DFT results

Compound  Functional  Breaking C-F bond distance at the TS [angstrom]  Transition-state imaginary-mode wavenumber with immobile slab atoms, sign dropped [cm-1]  Total net Bader charge of the adsorbed species in the TS geometry [e]  ZPE correction to the forward barrier [eV]
the reaction OCFO* → CO2* + F* on Cu(111)  rev-vdW-DF2  1.62  70  -0.76  -0.06